gas-phase ligand-exchange reaction CrO2Cl2 + AlI3 → CrO2ClI + AlClI2 by PBE0-D3(BJ)//ωB97X-D3(BJ) (remark: not checked against measurements) => reaction enthalpy at 298 K -20.1 kJ/mol
reaction of Ru(OH)2Cl2 with H2O to form Ru(OH)3Cl and HCl in the gas phase by r²SCAN-D4//ωB97X-D3(BJ) (remark: the same calculation in ωB97M-V missed its lab check on transition metals' reaction enthalpies) => reaction enthalpy at 298 K 15.6 kJ/mol
reaction of Mo(CH3O)F5 with CH3OH to form Mo(CH3O)2F4 and HF in the gas phase by ωB97M-V//ωB97X-D3(BJ) (remark: this method missed its lab check on transition metals' reaction enthalpies) => reaction enthalpy at 298 K -22.3 kJ/mol, Gibbs energy of reaction at 100 °C and 1 bar -7.5 kJ/mol, Gibbs energy of reaction at 200 °C and 1 bar -3.8 kJ/mol, Gibbs energy of reaction at 300 °C and 1 bar -0.3 kJ/mol, Gibbs energy of reaction at 400 °C and 1 bar 3.1 kJ/mol
the gas-phase reaction MoO2(acac)2 + SiH3NHSiH3 → MoO(N(SiH3)2)(acac)2(OH), second reactant: a molecular model of an imide bridge; surface modeled: silicon nitride; acac: acetylacetonate by PBE0-D3(BJ)//ωB97X-D3(BJ) (remark: not checked against measurements) => reaction enthalpy at 298 K 27.6 kJ/mol